Compound & Space group & Case & Theory & Remark & Result \\
\hline
α-quartz SiO$_{2}$ & - & pair made of tin replacing silicon and boron replacing silicon, charge 0, spin 1/2, about C1 symmetry, nucleus: Si with 4 O at 1.61 to 1.63 Å, 3.86 Å from the atom with the most spin & r2SCAN on HSE06 geometries & - & N↑ − N↓ in the atom's Voronoi cell -0.001 electrons \\
α-Al$_{2}$O$_{3}$ & R$\bar{3}$c & aluminum interstitial, in its lowest form at each charge & DD-r2SCAN & not checked against measurements & lowest principal value of the defect elastic dipole, q = +3, Fermi energy at the valence-band maximum (expansion positive) 5.2 eV; intermediate principal component of the defect elastic dipole in charge state +3, Fermi energy at the valence-band maximum, positive for a defect that expands the host 5.2 eV; largest principal value of the elastic dipole tensor in charge state +3 with the Fermi level at the VBM (positive for lattice expansion) 50.9 eV \\
amorphous HfO$_{2}$ with 6.7 OH/nm² & - & reaction O-H* + HfI4 → O-HfI3* + HI at a full inhibitor layer of acetylacetone (enol) (bound by Hacac + OH* → C5H7O2* + H2O; 3.3 per nm²), 1.19 nm² cell, gas at 10 Pa & transition-state theory on HSE06-D3(BJ)//r2SCAN+rVV10 & not checked against measurements; a surface atom is drawn up, over an unknown barrier; an unconfirmed saddle; one patch of a glass that a learned potential made; with estimated vibrations & log10 of the site-normalized net reaction rate in s⁻¹ at 150 °C, with competing channels neglected -4.5; log10 of the site-normalized net reaction rate in s⁻¹ at 250 °C, with competing channels neglected -3.9; log10 of the site-normalized net reaction rate in s⁻¹ at 350 °C, with competing channels neglected -3.5 \\
tetragonal (P42/nmc) phase of Hf$_{0.5}$Zr$_{0.5}$O$_{2}$ doped with Mg on 9.38% of cation sites, with 4.69% of the O sites vacant for charge compensation & - & stress-free, one quasi-random Zr15Hf14Mg3O61 cell & hybrid DFT (HSE06) & not checked against measurements & calculated bandgap energy (counting any defect levels) 5.56 eV \\
dissociative electron attachment to gas-phase Ni(CO) giving Ni⁻ + CO & - & - & r2SCAN-D4//ωB97X-D3(BJ) & not checked against measurements; the double hybrid and the other functionals disagree & reaction threshold energy from thermochemistry at 0 K 1.05 eV \\
diamond cubic Si & Fd$\bar{3}$m & germanium interstitial, charge +2, atom: Ge with 10 Si at 2.50 to 2.79 Å, part of the defect & HSE06 ΔSCF on r2SCAN geometries & such values missed their lab check; one k-point can split like atoms by about 0.3 eV & Ge 2p core-level shift with respect to Ge_Si in the 0 charge state 1.88 eV \\
gaseous PGMEA⁻ & - & doublet, in loosely held pieces, anion of: 1-methoxy-2-propyl acetate & ωB97X-D3(BJ) & the ion is at best metastable & Hirshfeld q$_{min}$(O) -0.41 e; highest net charge on an individual oxygen atom from Hirshfeld population analysis -0.21 e; lowest spin population on an individual oxygen atom from Hirshfeld analysis 0.00; highest O Hirshfeld spin population 0.04 \\
interstitial O in amorphous In-Ga oxide (In:Ga = 1:2) & - & at a site where it rests at charge 0 as a peroxide ion, with O bonded to Ga at 1.83 Å, In at 2.26 Å, and O bonded to In at 2.14 Å, In at 2.45 Å & HISS & a learned potential made the glass; not checked against measurements, and a related check on crystals missed; a single hole may be bound too weakly; one site in one model; includes a lasting rearrangement of the glass & transition level ε(0/-1) measured down from the CBM 1.10 eV; transition level ε(-1/-2) measured down from the CBM 1.95 eV; transition level ε(0/-1) measured from the VBM 2.68 eV; transition level ε(-1/-2) measured from the VBM 1.83 eV \\
3C-SiC & F$\bar{4}$3m & chlorine replacing carbon, in its lowest form at each charge & hybrid DFT (HSE06) & not checked against measurements & isotropic elastic dipole in charge state +1 with the Fermi level at the VBM (positive for lattice expansion) 15.6 eV \\
an N vacancy near the interface of Si3N4 on Si(111) & - & 2.2 Å into the amorphous Si3N4 from interface 2, at a site bonded to 3 Si & hybrid DFT (HSE06) & one site in one model; this method missed its lab check & effective correlation energy U for defect charge q = 0 -1.40 eV \\
amorphous In-Ga oxide (In:Ga = 1:1) & - & O atom (neighbours Ga at 1.83 Å (which has 4 O), In at 2.14 Å (4 O), In at 2.17 Å (6 O); 2.18 Å from the defect) at an O vacancy (charge +2; the missing O was bonded to 1 In and 2 Ga; nearest metals Ga at 2.3 Å, Ga at 2.3 Å, Ga at 2.6 Å, Ga at 2.8 Å and In at 3.1 Å) & DFT (r2SCAN) & not checked against measurements; a learned potential made the glass; without the cell's charged background, about 0.2 eV higher per unit of positive charge; with the core hole its sign may differ & initial-state O 1s core-level binding energy shift relative to the O average in the defect-free film 0.52 eV; initial-state chemical shift of the O 1s XPS binding energy from the same atom's defect-free value 0.51 eV \\
the reaction CCHCCHCO* → CHCCHC* + CO* on Rh(111) & - & - & r2SCAN+rVV10//rev-vdW-DF2 & not checked against measurements; the slab's lower magnetic state isn't used & surface reaction energy ΔE, each adsorbate in its own cell -0.59 eV \\
gas-phase electron–BH$_{3}$(AsH$_{3}$) collision process yielding the BH$_{2}$(AsH$_{3}$)⁺ fragment ion, a neutral H atom and 2 free electrons & - & - & ωB97M-V//ωB97X-D3(BJ) & not checked against measurements & reaction threshold energy from thermochemistry at 0 K 10.54 eV \\
hexagonal GaN & - & pair made of a nitrogen interstitial and boron replacing gallium, charge 0, spin 1/2, about Cs symmetry, nucleus: Ga with 4 N at 1.91 to 2.01 Å, 2.41 Å from the atom with the most spin, mean of 2 alike & DD-PBE0 on HSE06 geometries & the isotropic part lacks core polarization & A$_{iso}$(⁶⁹Ga) 69.6 MHz; Ga-69 dipolar hyperfine constant A$_{dip}$ (A∥ = A$_{iso}$ + 2A_dip) 8.27 MHz \\
amorphous oxide with a metal composition of In:Ga:Zn = 4:1:1 & - & Zn atom (bonded to 4 O; 2.71 Å from the defect) at an O vacancy holding two H (charge +2; as one H on metal and a hydroxyl; the missing O was bonded to 3 In and 1 Ga; nearest metals In at 2.2 Å, In at 2.2 Å, In at 2.3 Å, Ga at 2.4 Å and In at 3.1 Å) & DFT (r2SCAN) & not checked against measurements; a learned potential made the glass; without the cell's charged background, about 0.2 eV higher per unit of positive charge; with the core hole its sign may differ & initial-state Zn 1s core-level binding energy shift relative to the Zn average in the defect-free film 0.14 eV; initial-state chemical shift of the Zn 1s XPS binding energy from the same atom's defect-free value 0.17 eV \\
gaseous Ge(OEt)2 & - & name: diethoxogermanium & ωB97M-V without VV10//ωB97X-D3(BJ) & not checked against measurements & average static electronic dipole polarizability 13.5 Å³ \\
amorphous SiO2 between Ru(0001) electrodes with 1.1 more O per nm² & - & O atom (bonded to 2 Si at 1.61 to 1.62 Å with an angle of 146°; 2.5 Å from the defect's centre; 3.5 Å into the amorphous SiO2 from the electrode's outer plane) at F on O's site (2.4 Å into the amorphous SiO2 from the electrode's outer plane) in a stack & DFT (r2SCAN) & one small model of the interface & ground-state Bader charge of O -1.68 e; change in the atom's electron count on creating its core hole, for bands within about 1 eV of the Fermi level 0.00 \\
cleavage of bromine from surface-bound SiHBr$_{2}$, with SiHBr and Br both staying adsorbed, on TaSi$_{2}$(10$\bar{1}$2) terminated by silicon & - & - & harmonic transition-state theory on rev-vdW-DF2 & this method missed its lab check on barriers; no saddle was found on the path & lg(k$_{fwd}$/s⁻¹) at 200 °C 12.9; lg(k$_{fwd}$/s⁻¹) at 300 °C 13.1; lg(k$_{fwd}$/s⁻¹) at 400 °C 13.1 \\
the gas-phase protolysis PtCl2(CO)2 + HCOOH → Pt(HCOO)Cl(CO)2 + HCl & - & - & CCSD(T)//ωB97X-D3(BJ) & the same calculation in ωB97M-V missed its lab check on transition metals' reaction enthalpies & enthalpy change from reactants to products at 298 K 32.1 kJ/mol \\
gas-phase dissociative ionization e⁻ + TiCl3(NHMe) → TiCl3⁺ + NHMe + 2 e⁻ & - & - & r2SCAN-D4//ωB97X-D3(BJ) & not checked against measurements & reaction threshold energy from thermochemistry at 0 K 12.01 eV \\
H⁻ formation from gas-phase SiH by electron attachment with loss of atomic Si & - & - & r2SCAN-D4//ωB97X-D3(BJ) & not checked against measurements & reaction threshold energy from thermochemistry at 0 K 2.32 eV \\
interstitial H in amorphous In-Ga-Zn oxide (In:Ga:Zn = 1:1:2) & - & 162-atom sample no. 4, Fermi level at the conduction band minimum, against ½H2 & hybrid DFT (HSE06) & a learned potential made the glass; not checked against measurements & ΔE$_{f}$ of the most stable configuration among the sites, q = +1 -1.29 eV; E$_{form}$ at the most stable site (q = -1, hydride only for q = -1) 0.52 eV \\
MoO$_{2}$Cl$_{2}$* dissociation to MoOCl$_{2}$* + O* on Cl/Mo(110) with 8.0 Cl atoms/nm² & - & 1.12 nm² cell & rev-vdW-DF2 & this method missed its lab check on clean surfaces' barriers; the layer rearranges into a higher form than its reference, and a lower one may exist; the saddle has no imaginary mode on a rigid slab & barrier height from the adsorbed reactant to the transition state 0.78 eV \\
Si substituting for Al at the coincidence interface of NiAl(110) with Si-terminated 3C-SiC(111) & - & substituting on the most compressed Al site, one solute atom per 1.16 nm², matched at 10:14 surface cells, rotated by 10.9°, SiC strained by 1.4% and -0.6% & DFT (r2SCAN) & not checked against measurements; an idealized interface, with no sites tried inside the SiC & energy of the segregated solute minus that of the solute on a substitutional site in bulk NiAl -0.13 eV \\